Relaxed structures from a DFT study of these cases:
- O on N's site with added H near the interface of Al2O3 on Al0.25Ga0.75N(0001)
- O on N's site near the interface of Al2O3 on Al0.25Ga0.75N(0001)

They can include metastable forms and reference structures, such as a clean host or a free molecule. Learned potentials proposed many of the starting structures, and made any amorphous part.

A periodic cell (Al71Ga56H5N74O80, charge +2), relaxed in r2SCAN:
286
Lattice="11.4785 0 0 -0.4415 11.47 0 -0.3357 -0.4538 23.5157" pbc="T T T"
N 3.486 0.889 0.024
N 5.574 3.18 0.049
N 2.526 4.002 0.131
N 10.942 4.798 0.116
N 7.837 5.497 0.07
N 0.798 10.092 0.066
N 0.352 1.685 0.206
N 8.717 2.401 0.153
N 4.707 6.291 0.208
N 6.915 8.595 0.19
N 6.531 0.166 0.319
N 1.728 7.083 0.281
N 10.034 7.846 0.333
N 3.942 9.329 0.257
N 9.11 10.924 0.336
Al 5.173 1.461 0.719
Ga 2.178 2.181 0.716
Ga 10.466 3.011 0.738
Ga 7.344 3.722 0.679
Ga 4.321 4.467 0.761
Ga 1.212 5.258 0.795
Ga 9.562 6.003 0.802
Ga 6.535 6.766 0.775
Al 3.481 7.575 0.84
Ga 0.348 8.354 0.846
Ga 2.56 10.622 0.751
Ga 10.951 11.338 0.798
Al 8.277 0.722 0.876
Ga 8.659 9.095 0.896
Al 5.659 9.838 0.855
N 5.165 1.395 2.676
N 2.144 2.173 2.719
N 10.503 2.973 2.704
N 7.39 3.729 2.691
N 4.308 4.494 2.735
N 6.514 6.803 2.738
N 3.388 7.562 2.735
N 5.651 9.896 2.749
N 2.543 10.668 2.724
N 8.231 0.686 2.762
N 1.228 5.308 2.762
N 9.601 6.017 2.764
N 0.384 8.31 2.794
N 8.715 9.094 2.819
N 10.939 11.372 2.752
Al 6.496 0.185 3.331
Al 3.443 0.926 3.307
Ga 0.341 1.697 3.321
Ga 8.722 2.478 3.343
Ga 5.634 3.195 3.305
Ga 2.54 3.992 3.314
Ga 7.821 5.506 3.346
Ga 4.746 6.292 3.338
Ga 3.863 9.365 3.335
Ga 10.934 4.751 3.363
Al 1.672 7.052 3.362
Ga 10.058 7.81 3.369
Ga 6.943 8.582 3.395
Ga 0.799 10.115 3.383
Ga 9.152 10.893 3.38
N 6.51 0.183 5.242
N 3.402 0.895 5.259
N 0.3 1.722 5.319
N 8.777 2.477 5.315
N 5.639 3.216 5.278
N 2.535 3.987 5.316
N 10.912 4.707 5.337
N 7.8 5.548 5.31
N 4.787 6.32 5.308
N 1.656 7.041 5.271
N 10.025 7.841 5.33
N 3.83 9.391 5.299
N 0.817 10.13 5.342
N 9.165 10.844 5.345
N 6.98 8.568 5.356
Ga 2.088 2.189 5.756
Ga 11.377 -0.092 5.948
Ga 8.277 0.682 5.913
Ga 5.18 1.437 5.887
Al 10.489 2.965 5.935
Ga 7.412 3.739 5.902
Ga 4.332 4.518 5.863
Ga 1.191 5.274 5.915
Ga 9.589 6.033 5.904
Al 6.524 6.813 5.897
Ga 3.422 7.585 5.897
Ga 0.332 8.33 5.92
Al 8.725 9.088 5.918
Ga 5.626 9.869 5.903
Al 2.539 10.623 5.909
N 4.255 4.491 7.819
N 6.525 6.813 7.792
N 8.751 9.102 7.82
N 2.55 10.617 7.823
N -0.048 -0.038 7.917
N 8.276 0.709 7.881
N 5.135 1.462 7.853
N 10.502 2.904 7.858
N 7.433 3.703 7.867
N 1.219 5.232 7.915
N 9.604 6.016 7.856
N 3.423 7.625 7.861
N 0.339 8.317 7.879
N 5.574 9.885 7.86
O 2.021 2.267 7.966
Ga 5.636 3.249 8.432
Al 2.544 4.034 8.373
Ga 4.756 6.313 8.403
Ga 6.959 8.627 8.432
Ga 6.502 0.192 8.499
Ga 3.454 0.852 8.539
Al 8.736 2.448 8.457
Ga 10.873 4.725 8.491
Ga 7.829 5.531 8.462
Ga 1.673 7.067 8.486
Ga 10.046 7.795 8.5
Al 3.856 9.371 8.464
Ga 0.79 10.086 8.538
Ga 9.184 10.883 8.494
Al 0.278 1.681 8.558
H 3.396 3.146 10.086
N 8.767 2.462 10.34
N 2.739 3.902 10.341
N 4.781 6.311 10.326
N 5.588 3.28 10.376
N 7.805 5.536 10.414
N 10.063 7.75 10.448
N 6.937 8.714 10.368
N 3.849 9.421 10.361
N 9.203 10.876 10.44
N 6.446 0.214 10.462
N 3.344 0.912 10.483
N 0.272 1.667 10.49
N 10.866 4.678 10.467
N 1.709 7.005 10.462
N 0.847 10.032 10.5
Ga 7.411 3.714 10.923
Ga 1.149 5.251 10.906
Al 4.486 4.641 11.039
Ga 6.522 6.894 10.962
Ga 3.503 7.612 10.986
Ga 8.743 9.101 11.011
Al 5.592 9.914 10.999
Ga 8.273 0.679 11.071
Ga 5.14 1.515 11.07
Al 10.43 2.921 11.063
Al 2.547 10.579 11.123
Ga 1.983 2.102 11.193
Ga 9.519 6.019 11.188
Ga 0.334 8.246 11.153
Ga -0.533 11.235 11.205
H 8.311 0.671 12.602
O 7.327 3.342 12.743
O 1.231 4.974 12.696
O 6.61 7.358 12.725
O 5.328 9.925 12.733
O 4.71 2.039 12.85
O 4.782 4.785 12.777
O 3.886 7.487 12.778
O 9.086 8.943 12.822
O 10.399 2.975 12.871
O 2.587 10.79 12.899
O 1.852 2.419 13.025
O 9.006 6.093 13.007
O 0.258 7.846 13.032
O -0.241 10.71 12.992
Al 8.168 7.639 13.575
Al 5.698 3.377 13.658
Al 0.472 3.604 13.709
Al 5.342 8.315 13.716
Al 8.742 2.836 13.771
Al 4.018 6.055 13.821
Al 0.875 6.365 13.794
Al 4.159 10.753 13.856
Al 3.312 2.167 14.031
Al 10.58 9.162 13.981
Al 1.14 11.136 14.204
O -0.334 5.287 14.541
O 8.699 1.258 14.618
O 2.436 6.157 14.651
O 5.558 0.42 14.82
Al 9.355 5.688 14.803
O 6.986 8.569 14.758
O 4.164 3.537 14.85
O 5.125 6.796 14.925
O 4.255 9.318 14.876
O 3.115 0.659 14.99
O 9.648 7.586 14.971
O 0.452 0.786 15.073
O 6.723 2.907 15.084
O 9.046 3.941 15.056
O 0.749 9.617 15.111
O 9.483 10.184 15.126
Al 10.177 0.437 15.274
O 0.894 3.343 15.414
Al 7.064 1.075 15.456
O 7.541 5.852 15.508
Al 8.012 9.549 15.866
Al 6.536 7.237 16.027
Al 7.513 4.143 16.191
Al -0.092 4.738 16.338
Al 4.535 0.756 16.378
Al 2.378 6.364 16.424
O 7.275 11.014 16.432
Al 0.565 1.924 16.571
Al 4.354 3.868 16.602
Al 4.051 9.039 16.572
O 2.538 8.108 16.73
O 10.316 1.295 16.782
O 9.773 5.679 16.787
O 0.736 6.19 16.792
Al 1.001 9.1 16.776
Al 9.679 7.462 16.913
O 6.165 1.351 17.049
O 8.012 8.151 16.97
O 3.817 2.267 17.125
O 5.938 4.431 17.223
O 5.332 7.954 17.231
O 3.261 5.114 17.292
O 10.813 8.786 17.299
O 3.968 10.668 17.31
O -0.186 3.418 17.558
O 8.5 3.712 17.67
Al 7.167 0.301 17.959
O 1.527 1.323 17.998
Al 9.617 2.392 17.963
O 1.571 9.804 18.361
Al 9.085 5.25 18.565
O 8.494 1.12 18.666
Al 3.263 2.232 18.81
O 9.731 7.093 18.843
Al 5.072 7.584 18.952
Al 10.285 9.229 18.969
Al 1.529 -0.086 19.105
Al 5.891 4.55 19.053
O 5.905 10.713 19.107
O 2.108 3.592 19.218
O 8.684 10.022 19.207
Al 4.091 10.572 19.234
O -0.628 10.934 19.18
Al 0.284 3.366 19.349
Al 2.923 5.223 19.253
O 4.646 5.92 19.304
O 1.675 6.561 19.335
O 3.744 8.732 19.268
O 3.402 0.527 19.48
O 10.567 2.066 19.487
O 4.786 3.191 19.52
O 10.645 4.84 19.507
Al 1.944 8.366 19.525
Al 9.853 0.399 19.575
O 7.527 5.127 19.574
Al -0.186 6.577 19.704
Al 7.112 9.605 19.732
O 6.5 8.011 19.812
O 0.11 8.431 19.951
O 1.582 -0.348 21.024
O 6.702 1.983 21.222
O 0.543 3.525 21.23
O 3.032 5.047 21.179
O 3.981 10.529 21.203
O 9.294 0.529 21.299
O 2.04 8.578 21.347
O 3.403 2.207 21.436
Al 5.218 2.85 21.404
O 5.785 4.673 21.42
Al 3.179 0.378 21.549
O 8.923 3.764 21.474
Al 7.583 5.046 21.507
O 10.812 6.291 21.465
O 7.232 9.676 21.503
O 8.014 6.841 21.61
O 4.818 7.556 21.6
O 10.018 9.198 21.629
Al 0.467 9.515 21.627
Al 10.583 4.465 21.706
Al 8.323 2.035 21.766
Al 2.235 3.557 21.756
Al 6.62 7.991 21.755
Al 4.463 5.811 21.851
Al 3.663 8.917 21.903
Al 9.621 7.461 22.019
Al 8.743 10.396 22.03
H 0.013 1.21 22.699
H 6.225 -0.307 22.808
H 1.358 6.651 22.775

A periodic cell (Al71Ga56H5N74O80, charge +2), relaxed in r2SCAN:
286
Lattice="11.4785 0 0 -0.4415 11.47 0 -0.3357 -0.4538 23.5157" pbc="T T T"
N 3.488 0.876 0.021
N 5.576 3.169 0.046
N 8.713 2.39 0.148
N 2.526 3.991 0.129
N 10.94 4.788 0.113
N 7.835 5.489 0.07
N 0.799 10.08 0.069
N 0.351 1.671 0.196
N 4.707 6.284 0.205
N 6.917 8.585 0.192
N 6.53 0.153 0.318
N 1.729 7.072 0.284
N 10.036 7.838 0.333
N 3.943 9.319 0.26
N 9.11 10.913 0.335
Al 5.173 1.45 0.715
Ga 2.178 2.166 0.703
Ga 10.465 2.996 0.724
Ga 7.344 3.712 0.675
Ga 2.562 10.611 0.749
Ga 4.324 4.458 0.752
Ga 1.21 5.246 0.789
Ga 9.56 5.995 0.796
Ga 6.534 6.756 0.774
Al 3.482 7.564 0.841
Ga 0.349 8.343 0.847
Ga 10.951 11.326 0.796
Al 8.277 0.711 0.871
Ga 8.661 9.084 0.896
Al 5.661 9.827 0.856
N 5.167 1.383 2.673
N 2.145 2.15 2.703
N 10.501 2.951 2.69
N 7.391 3.718 2.688
N 4.315 4.484 2.725
N 6.513 6.79 2.741
N 3.388 7.547 2.74
N 2.546 10.652 2.725
N 8.232 0.67 2.758
N 1.227 5.289 2.763
N 9.597 6.009 2.759
N 0.388 8.294 2.801
N 8.718 9.079 2.821
N 5.653 9.881 2.752
N 10.941 11.356 2.753
Al 6.497 0.173 3.327
Al 3.446 0.911 3.303
Ga 0.345 1.684 3.313
Ga 8.72 2.462 3.335
Ga 5.636 3.184 3.302
Ga 2.551 3.964 3.285
Ga 10.92 4.73 3.336
Ga 7.82 5.493 3.346
Ga 4.747 6.277 3.34
Ga 3.866 9.352 3.335
Al 1.674 7.033 3.362
Ga 10.061 7.796 3.37
Ga 6.946 8.569 3.396
Ga 0.803 10.102 3.384
Ga 9.152 10.879 3.378
N 6.512 0.171 5.237
N 3.408 0.877 5.255
N 0.304 1.708 5.313
N 8.769 2.459 5.305
N 5.64 3.207 5.276
N 2.555 3.947 5.274
N 10.89 4.677 5.305
N 7.802 5.537 5.312
N 4.785 6.307 5.318
N 1.656 7 5.289
N 10.037 7.826 5.34
N 3.835 9.374 5.305
N 0.824 10.112 5.349
N 9.167 10.828 5.345
N 6.988 8.553 5.359
Ga 2.095 2.166 5.763
Ga 1.189 5.19 5.816
Ga 11.377 -0.103 5.938
Ga 8.277 0.668 5.911
Ga 5.185 1.427 5.884
Al 10.478 2.939 5.925
Ga 7.412 3.727 5.902
Ga 4.327 4.501 5.871
Ga 9.594 6.016 5.902
Al 6.526 6.801 5.903
Ga 3.422 7.57 5.895
Ga 0.345 8.309 5.917
Al 8.734 9.074 5.924
Ga 5.639 9.86 5.897
Al 2.549 10.613 5.911
N 5.146 1.46 7.846
N 10.476 2.863 7.846
N 4.251 4.49 7.824
N 1.154 4.961 7.814
N 6.526 6.808 7.799
N 8.769 9.089 7.829
N 2.566 10.619 7.83
N -0.06 -0.026 7.907
N 8.28 0.697 7.878
N 7.437 3.698 7.866
N 9.619 6.008 7.858
N 3.476 7.669 7.87
N 0.346 8.347 7.892
N 5.618 9.896 7.853
O 2.034 2.231 7.959
H 1.177 5.96 7.976
Ga 5.637 3.245 8.444
Ga 4.768 6.295 8.431
Ga 6.975 8.617 8.446
Ga 6.516 0.203 8.509
Al 8.724 2.429 8.465
Al 2.603 3.947 8.495
Ga 10.797 4.65 8.522
Ga 7.831 5.525 8.469
Ga 10.051 7.782 8.532
Al 3.926 9.43 8.472
Ga 0.78 10.168 8.55
Ga 9.182 10.877 8.505
Ga 3.47 0.864 8.554
Al 0.276 1.683 8.568
Ga 1.821 7.562 8.731
N 8.778 2.466 10.346
N 4.769 6.284 10.344
N 5.601 3.278 10.373
N 2.647 3.983 10.371
N 7.816 5.537 10.416
N 6.941 8.703 10.378
N 3.86 9.425 10.367
N 9.218 10.885 10.447
N 6.455 0.216 10.466
N 3.359 0.907 10.481
N 0.308 1.692 10.486
N 10.874 4.696 10.471
N 1.711 7.07 10.54
N 10.069 7.759 10.47
N 0.852 10.051 10.504
Ga 7.407 3.718 10.928
Ga 1.226 5.21 10.886
Al 4.39 4.567 11.003
Ga 6.518 6.867 10.978
Ga 3.552 7.615 11.043
Ga 8.745 9.111 11.026
Al 5.611 9.918 11.012
Ga 8.281 0.688 11.079
Ga 5.132 1.529 11.058
Ga 2.076 2.241 11.104
Al 10.451 2.931 11.068
Al 2.554 10.605 11.133
Ga -0.07 -0.182 11.213
Ga 9.535 6.011 11.2
Ga 0.307 8.287 11.224
H 8.313 0.667 12.609
O 7.333 3.353 12.749
O 4.753 4.771 12.749
O 1.173 5.017 12.704
O 6.613 7.348 12.736
O 5.339 9.909 12.741
O 3.892 7.484 12.819
O 9.082 8.951 12.835
O 4.716 2.039 12.85
O 10.402 2.981 12.875
O 2.597 10.78 12.911
O 1.866 2.452 12.99
O 9.013 6.098 13.016
O -0.235 10.715 12.99
O 0.245 7.875 13.078
Al 5.693 3.388 13.644
Al 8.171 7.639 13.585
Al 0.492 3.605 13.695
Al 5.347 8.297 13.736
Al 8.75 2.844 13.769
Al 4.013 6.022 13.834
Al 0.855 6.374 13.814
Al 4.17 10.739 13.855
Al 3.304 2.186 14.012
Al 10.575 9.181 14.001
Al 1.142 11.156 14.209
O 8.689 1.267 14.62
O -0.347 5.306 14.577
O 2.425 6.159 14.662
O 5.547 0.416 14.821
O 4.152 3.562 14.844
Al 9.349 5.689 14.818
O 6.981 8.561 14.769
O 5.125 6.771 14.937
O 4.261 9.31 14.885
O 3.097 0.688 14.991
O 9.632 7.593 14.987
O 0.437 0.802 15.061
O 6.701 2.913 15.086
O 9.037 3.941 15.065
O 0.744 9.644 15.128
O 9.474 10.193 15.135
Al 10.166 0.447 15.275
O 0.892 3.35 15.411
Al 7.051 1.083 15.453
O 7.541 5.851 15.519
Al 8.004 9.549 15.874
Al 6.53 7.229 16.038
Al 7.504 4.139 16.193
Al -0.095 4.741 16.345
Al 4.521 0.761 16.371
Al 2.37 6.365 16.433
O 7.266 11.016 16.43
Al 0.562 1.93 16.565
Al 4.351 3.875 16.597
Al 4.044 9.038 16.579
O 2.529 8.111 16.735
O 10.313 1.293 16.788
O 9.764 5.683 16.808
O 0.735 6.183 16.827
Al 0.997 9.11 16.785
Al 9.669 7.465 16.924
O 6.154 1.353 17.049
O 8.003 8.156 16.986
O 3.812 2.275 17.122
O 5.933 4.435 17.227
O 5.324 7.95 17.236
O 3.261 5.118 17.301
O 10.81 8.785 17.306
O 3.957 10.671 17.309
O -0.191 3.417 17.559
O 8.492 3.708 17.675
Al 7.157 0.303 17.956
O 1.524 1.323 17.997
Al 9.611 2.389 17.965
O 1.571 9.806 18.37
Al 9.08 5.247 18.567
O 8.487 1.115 18.666
Al 3.256 2.23 18.804
O 9.729 7.1 18.859
Al 5.069 7.58 18.957
Al 10.28 9.221 18.978
Al 1.524 -0.085 19.108
Al 5.887 4.546 19.055
O 5.9 10.71 19.104
O 2.104 3.589 19.222
O 8.681 10.02 19.215
Al 4.085 10.572 19.23
O -0.631 10.929 19.183
Al 0.28 3.36 19.348
Al 2.921 5.22 19.253
O 4.644 5.917 19.316
O 1.677 6.56 19.347
O 3.743 8.731 19.27
O 3.398 0.528 19.482
O 10.561 2.062 19.488
O 4.782 3.188 19.521
O 10.641 4.836 19.514
Al 1.944 8.364 19.529
Al 9.847 0.393 19.572
O 7.524 5.125 19.577
Al -0.184 6.574 19.705
Al 7.106 9.604 19.731
O 6.5 8.008 19.813
O 0.114 8.43 19.957
O 1.579 -0.351 21.028
O 6.698 1.975 21.217
O 0.54 3.516 21.23
O 3.029 5.041 21.182
O 3.981 10.525 21.202
O 9.292 0.522 21.299
O 3.402 2.201 21.44
Al 5.216 2.842 21.398
O 5.784 4.665 21.422
O 2.042 8.575 21.352
Al 3.179 0.373 21.545
O 8.92 3.758 21.474
Al 7.58 5.04 21.506
O 10.817 6.287 21.469
O 7.227 9.672 21.505
O 8.014 6.834 21.613
O 4.819 7.552 21.602
O 10.016 9.192 21.63
Al 0.467 9.509 21.626
Al 10.58 4.459 21.698
Al 8.319 2.027 21.759
Al 2.233 3.55 21.752
Al 4.462 5.806 21.846
Al 6.62 7.986 21.753
Al 3.666 8.913 21.903
Al 9.622 7.455 22.017
Al 8.741 10.389 22.027
H 0.012 1.189 22.689
H 6.223 -0.322 22.807
H 1.359 6.643 22.778

A periodic cell (Al71Ga56H5N74O80, charge +2), relaxed in r2SCAN:
286
Lattice="11.4785 0 0 -0.4415 11.47 0 -0.3357 -0.4538 23.5157" pbc="T T T"
N 3.487 0.879 0.018
N 5.571 3.172 0.046
N 8.714 2.393 0.149
N 2.525 3.994 0.124
N 10.94 4.789 0.112
N 7.836 5.491 0.068
N 0.799 10.079 0.06
N 0.352 1.675 0.199
N 4.706 6.284 0.204
N 6.915 8.586 0.186
N 6.528 0.155 0.31
N 1.729 7.072 0.278
N 10.034 7.837 0.33
N 3.941 9.32 0.253
N 9.108 10.913 0.325
Al 5.172 1.452 0.713
Ga 2.181 2.173 0.702
Ga 10.465 3.001 0.728
Ga 7.339 3.716 0.668
Ga 2.561 10.613 0.743
Ga 4.319 4.459 0.754
Ga 1.211 5.247 0.788
Ga 9.562 5.994 0.797
Ga 6.533 6.758 0.77
Al 3.48 7.566 0.836
Ga 0.348 8.343 0.84
Al 5.658 9.828 0.848
Ga 10.95 11.323 0.782
Al 8.274 0.709 0.86
Ga 8.658 9.085 0.889
N 8.229 0.668 2.746
N 5.167 1.385 2.671
N 2.151 2.162 2.704
N 10.503 2.957 2.703
N 7.383 3.724 2.681
N 4.304 4.485 2.73
N 6.513 6.791 2.736
N 3.388 7.549 2.733
N 5.651 9.883 2.743
N 2.545 10.657 2.718
N 10.941 11.35 2.735
N 1.227 5.295 2.759
N 9.603 6.005 2.765
N 0.386 8.294 2.791
N 8.715 9.081 2.814
Al 6.495 0.172 3.322
Al 3.446 0.914 3.301
Ga 0.356 1.672 3.288
Ga 8.706 2.462 3.307
Ga 5.628 3.187 3.3
Ga 2.54 3.978 3.31
Ga 7.821 5.497 3.34
Ga 4.745 6.278 3.337
Ga 3.864 9.353 3.329
Ga 10.937 4.74 3.353
Al 1.674 7.037 3.361
Ga 10.06 7.8 3.364
Ga 6.942 8.571 3.389
Ga 0.803 10.099 3.375
Ga 9.154 10.881 3.366
N 6.511 0.169 5.234
N 3.406 0.884 5.253
N 0.318 1.683 5.279
N 8.748 2.456 5.279
N 5.634 3.21 5.274
N 2.529 3.972 5.311
N 10.909 4.674 5.346
N 7.806 5.54 5.31
N 4.788 6.304 5.308
N 1.656 7.018 5.274
N 10.029 7.829 5.33
N 3.834 9.377 5.294
N 0.826 10.108 5.335
N 9.169 10.834 5.334
N 6.981 8.556 5.351
Ga 2.095 2.176 5.762
Al 10.471 2.896 5.8
Ga 8.274 0.664 5.901
Ga 5.184 1.428 5.881
Ga 7.406 3.734 5.891
Ga 4.321 4.504 5.877
Ga 1.195 5.251 5.924
Ga 9.596 6.019 5.894
Al 6.523 6.804 5.897
Ga 3.426 7.572 5.895
Ga 0.339 8.313 5.92
Al 8.723 9.081 5.906
Ga 5.628 9.858 5.899
Al 2.547 10.612 5.907
Ga 10.945 11.35 5.937
H 11.186 3.547 7.708
N 5.156 1.458 7.841
N 10.544 2.751 7.76
N 4.248 4.48 7.827
N 6.524 6.812 7.791
N 8.736 9.127 7.81
N 2.565 10.611 7.819
N -0.033 -0.09 7.907
N 8.3 0.73 7.87
N 7.447 3.716 7.856
N 1.227 5.211 7.937
N 9.583 6.072 7.856
N 3.439 7.625 7.857
N 0.348 8.299 7.882
N 5.587 9.889 7.854
O 2.022 2.244 7.963
Ga 5.635 3.245 8.439
Ga 4.758 6.298 8.414
Ga 6.952 8.625 8.441
Ga 6.52 0.195 8.499
Ga 3.486 0.845 8.549
Al 8.729 2.468 8.457
Al 2.575 3.993 8.505
Ga 7.816 5.539 8.48
Ga 1.713 7.088 8.516
Ga 10.031 7.876 8.509
Al 3.873 9.374 8.468
Ga 0.818 10.064 8.548
Ga 9.188 10.893 8.498
Al 0.346 1.58 8.588
Ga 10.939 5.148 8.718
N 8.805 2.49 10.324
N 4.77 6.279 10.329
N 5.618 3.275 10.368
N 2.662 3.966 10.388
N 7.818 5.547 10.423
N 6.94 8.707 10.372
N 3.863 9.422 10.36
N 9.222 10.89 10.441
N 6.472 0.218 10.458
N 3.371 0.896 10.474
N 0.32 1.686 10.484
N 10.895 4.738 10.546
N 1.706 7.033 10.48
N 10.066 7.768 10.454
N 0.857 10.04 10.503
Ga 7.418 3.725 10.926
Ga 5.143 1.524 11.049
Al 4.406 4.564 10.997
Ga 1.295 5.215 10.955
Ga 6.501 6.877 10.973
Ga 3.513 7.609 10.987
Ga 8.74 9.118 11.022
Al 5.602 9.918 11.002
Ga 8.293 0.699 11.062
Ga 2.095 2.227 11.107
Al 10.469 2.936 11.061
Al 2.558 10.59 11.126
Ga -0.06 -0.205 11.211
Ga 9.511 6.051 11.242
Ga 0.344 8.256 11.172
H 8.343 0.718 12.592
O 7.341 3.353 12.742
O 4.759 4.771 12.746
O 6.609 7.362 12.728
O 5.334 9.922 12.734
O 4.724 2.034 12.841
O 1.213 4.995 12.754
O 3.885 7.483 12.779
O 9.079 8.95 12.829
O 10.412 2.983 12.868
O 2.592 10.784 12.903
O 1.867 2.426 12.993
O 8.99 6.104 13.034
O 0.241 7.858 13.05
O -0.24 10.717 12.993
Al 5.695 3.388 13.639
Al 8.158 7.652 13.591
Al 0.503 3.587 13.703
Al 5.331 8.305 13.715
Al 8.755 2.845 13.766
Al 4.008 6.038 13.812
Al 0.856 6.377 13.826
Al 4.163 10.748 13.851
Al 3.314 2.172 14.006
Al 10.578 9.176 13.986
Al 1.143 11.151 14.202
O 8.696 1.268 14.617
O -0.354 5.312 14.579
O 2.433 6.18 14.665
O 5.554 0.416 14.819
O 4.155 3.546 14.839
Al 9.344 5.696 14.828
O 6.976 8.57 14.767
O 5.122 6.782 14.917
O 4.249 9.313 14.873
O 3.109 0.674 14.986
O 9.629 7.599 14.988
O 0.445 0.798 15.066
O 6.706 2.913 15.078
O 9.036 3.945 15.062
O 0.744 9.634 15.118
O 9.476 10.191 15.128
Al 10.171 0.444 15.273
Al 7.056 1.085 15.45
O 0.893 3.349 15.417
O 7.535 5.854 15.523
Al 8.006 9.553 15.87
Al 6.522 7.235 16.028
Al 7.501 4.139 16.19
Al -0.097 4.743 16.343
Al 4.526 0.76 16.368
Al 2.372 6.368 16.435
O 7.271 11.021 16.428
Al 0.561 1.929 16.568
Al 4.346 3.871 16.59
Al 4.041 9.04 16.569
O 2.528 8.114 16.74
O 10.313 1.293 16.786
O 9.761 5.688 16.808
O 0.735 6.184 16.824
Al 0.994 9.111 16.781
Al 9.664 7.472 16.924
O 6.157 1.356 17.045
O 7.998 8.162 16.984
O 3.81 2.271 17.12
O 5.929 4.429 17.221
O 5.317 7.949 17.227
O 3.26 5.115 17.297
O 10.808 8.79 17.305
O 3.96 10.671 17.305
O -0.194 3.419 17.559
O 8.491 3.71 17.671
Al 7.159 0.306 17.953
O 1.522 1.326 18
Al 9.61 2.391 17.962
O 1.57 9.809 18.366
Al 9.077 5.25 18.565
O 8.486 1.119 18.665
Al 3.255 2.23 18.802
O 9.727 7.105 18.859
Al 5.067 7.58 18.95
Al 5.885 4.545 19.047
Al 10.279 9.223 18.978
Al 1.523 -0.084 19.108
O 5.9 10.712 19.099
O 2.103 3.59 19.221
Al 2.921 5.22 19.25
O 8.68 10.024 19.213
Al 4.086 10.572 19.226
O -0.632 10.931 19.184
Al 0.279 3.363 19.346
O 4.644 5.917 19.309
O 1.677 6.56 19.343
O 3.743 8.731 19.268
O 3.398 0.528 19.48
O 10.559 2.065 19.486
O 4.782 3.187 19.519
O 10.638 4.839 19.512
Al 1.945 8.365 19.523
Al 9.847 0.397 19.57
O 7.52 5.124 19.573
Al -0.185 6.576 19.702
Al 7.105 9.603 19.723
O 6.498 8.007 19.806
O 0.115 8.431 19.953
O 1.58 -0.35 21.025
O 6.698 1.977 21.221
O 0.538 3.518 21.228
O 3.029 5.042 21.178
O 3.981 10.526 21.199
O 9.29 0.524 21.297
O 2.043 8.575 21.346
O 3.401 2.202 21.437
Al 5.214 2.844 21.395
O 5.783 4.666 21.423
Al 3.18 0.373 21.542
O 8.919 3.76 21.472
Al 7.579 5.041 21.502
O 10.817 6.288 21.466
O 7.224 9.671 21.498
O 8.012 6.834 21.607
O 4.819 7.551 21.598
O 10.014 9.19 21.623
Al 0.468 9.508 21.619
Al 2.232 3.552 21.747
Al 10.58 4.461 21.697
Al 6.619 7.985 21.747
Al 8.32 2.03 21.759
Al 4.461 5.806 21.845
Al 3.665 8.913 21.897
Al 9.62 7.454 22.014
Al 8.738 10.387 22.017
H 0.012 1.202 22.692
H 6.216 -0.319 22.798
H 1.359 6.641 22.772
